orthorhombic BaCaCdSb2 (Cmc2_1, orthorhombic), neutral native Cd interstitial (Cd_i), supercell of 30 atoms
functional: DFT-r2SCAN
maximum host-atom displacement: 0.170 angstrom

La2Rh4InSn3 (P-4m2), neutral In interstitial, 30-atom cell
functional: DFT-PBEsol
maximum host-atom displacement: 2.413 angstrom

monoclinic Ge3As2P (C2/m, monoclinic), neutral Li interstitial (Li_i), supercell of 36 atoms
functional: r2SCAN+D3(BJ)
maximum host-atom displacement: 0.205 angstrom

AuAsTe4 (C2/m), neutral Au interstitial, 36-atom cell
functional: DFT-r2SCAN
maximum host-atom displacement: 0.639 angstrom

trigonal Ag2Zn7 (P-31m, trigonal), neutral H interstitial (H_i), supercell of 27 atoms
functional: DFT-PBEsol
maximum host-atom displacement: 0.158 angstrom

Sr2ZnIn2 (C2/m), neutral In vacancy (next to 2 Zn), 30-atom cell
functional: DFT-r2SCAN
maximum host-atom displacement: 0.258 angstrom

tetragonal Ag5ZnIn (P4/mmm, tetragonal), neutral native In interstitial (In_i), supercell of 28 atoms
functional: DFT-r2SCAN
remark: doubtful: a label or description may not fit the structure that was computed
maximum host-atom displacement: 2.910 angstrom

Ge10SiC (Cm), neutral Ge interstitial, 36-atom cell
functional: DFT-r2SCAN
maximum host-atom displacement: 0.865 angstrom

monoclinic Au8In (C2/m, monoclinic), neutral C interstitial (C_i), supercell of 27 atoms
functional: DFT-PBEsol
maximum host-atom displacement: 0.147 angstrom

tetragonal Ti6Cu5Al (P4mm, tetragonal), neutral Cu-site vacancy (VCu) (site 1 of 5), supercell of 48 atoms
functional: DFT-r2SCAN
maximum host-atom displacement: 0.114 angstrom

BaP2O4H4 (Ccce), neutral H interstitial, 44-atom cell
functional: r2SCAN+D3(BJ)
maximum host-atom displacement: 1.197 angstrom

monoclinic Fr2Se3 (Cc, monoclinic), neutral O interstitial (O_i), supercell of 30 atoms
functional: DFT-r2SCAN
maximum host-atom displacement: 0.211 angstrom

trigonal W3VS5Se3 (P3m1, trigonal), neutral native vanadium interstitial, supercell of 36 atoms
functional: rVV10
remark: doubtful: a label or description may not fit the structure that was computed
maximum host-atom displacement: 0.990 angstrom

W2MnB2 (P4/mbm), neutral B interstitial, 30-atom cell
functional: DFT-PBEsol
remark: not the ground state; doubtful
maximum host-atom displacement: 0.286 angstrom

Y3Ru3Zn8 (C2/m), neutral Ru interstitial, 28-atom cell
functional: DFT-r2SCAN
remark: doubtful: a label or description may not fit the structure that was computed
maximum host-atom displacement: 2.924 angstrom

hexagonal K2Mo3As3 (P-6m2, hexagonal), neutral H interstitial (H_i), supercell of 32 atoms
functional: DFT-r2SCAN
maximum host-atom displacement: 0.039 angstrom

CoPt5 (Amm2), neutral O interstitial, 36-atom cell
functional: DFT-r2SCAN
maximum host-atom displacement: 0.500 angstrom

tetragonal Rb2MnF5 (P4/mmm, tetragonal), neutral H interstitial (H_i), supercell of 32 atoms
functional: DFT-r2SCAN
maximum host-atom displacement: 0.580 angstrom

orthorhombic HfPdSi (Pnma, orthorhombic), neutral Al interstitial (Al_i), supercell of 24 atoms
functional: DFT-r2SCAN
maximum host-atom displacement: 1.172 angstrom

monoclinic CuIn4 (C2/m, monoclinic), neutral N interstitial (N_i), supercell of 30 atoms
functional: DFT-r2SCAN
maximum host-atom displacement: 0.491 angstrom

Hf6NiTe2 (P31m), neutral Ni-on-Hf antisite (14-fold site), 27-atom cell
functional: DFT-r2SCAN
maximum host-atom displacement: 0.095 angstrom

monoclinic ordered Cd0.4Zn0.6S0.2Te0.8 (Cm, monoclinic), neutral H interstitial (H_i), supercell of 40 atoms
functional: DFT-r2SCAN
maximum host-atom displacement: 1.113 angstrom

tetragonal ordered RuGe0.5Sn0.5 (P4/mmm, tetragonal), neutral antisite Ru on the Sn sublattice (RuSn), supercell of 32 atoms
functional: DFT-r2SCAN
maximum host-atom displacement: 0.140 angstrom

trigonal RaCoTeO6 (P312, trigonal), neutral Ne interstitial (Ne_i), supercell of 27 atoms
functional: DFT-r2SCAN
maximum host-atom displacement: 0.087 angstrom

BaCaAu10 (Pmmm), neutral Au interstitial, 24-atom cell
functional: DFT-r2SCAN
maximum host-atom displacement: 0.526 angstrom

monoclinic ordered MoS0.6Se1.4 (Cm, monoclinic), neutral native Se interstitial (Se_i), supercell of 45 atoms
functional: r2SCAN+D3(BJ)
maximum host-atom displacement: 1.468 angstrom

β-RbCO2, neutral He interstitial (He_i), supercell of 32 atoms
functional: DFT-HSE06
maximum host-atom displacement: 0.221 angstrom

LaGeI (P-3m1), neutral O interstitial, 24-atom cell
functional: r2SCAN+D3(BJ)
maximum host-atom displacement: 0.561 angstrom

monoclinic Sb3AsTe3 (C2/m, monoclinic), neutral Li interstitial (Li_i), supercell of 42 atoms
functional: r2SCAN+D3(BJ)
maximum host-atom displacement: 0.166 angstrom

trigonal CsScHgF6 (P312, trigonal), neutral H interstitial (H_i), supercell of 27 atoms
functional: DFT-r2SCAN
remark: doubtful: a reported test of magnetic order or of stability may not show what is said of it
maximum host-atom displacement: 1.375 angstrom

rhombohedral PbReF6 (R-3, rhombohedral), neutral native Re interstitial (Re_i), supercell of 32 atoms
functional: DFT-r2SCAN
remark: doubtful
maximum host-atom displacement: 1.941 angstrom

tetragonal Co2PdAl3 (P4/mmm, tetragonal), neutral Pd-site vacancy (VPd), supercell of 24 atoms
functional: DFT-r2SCAN
maximum host-atom displacement: 0.028 angstrom